First-principles data

RPBE gives θ-CuAl$_2$ symmetric tilt grain boundary (101)[010] with substitutional Si on Al sites (1.08 solute atoms per nm²) (remark: not checked against measurements; a lower structure of the clean boundary exists) a segregation energy at the most favourable site relative to the corresponding bulk CuAl$_2$ site, negative if bound of -0.03 eV.